| Crystal | Space group | Case | Method | Result |
|---|---|---|---|---|
| SnPbAs2 | R3m | on the lattice of SnSbAs2 | r²SCAN+rVV10 | density of states within about 0.2 eV of the Fermi level 0.415 states/eV per atom; mean Fermi velocity 7.573 10⁵ m/s |
| Ag₂F₃ | P4/mmm, No. 123 | - | AM05 | density of states within about 0.2 eV of the Fermi level 0.415 states/eV per atom |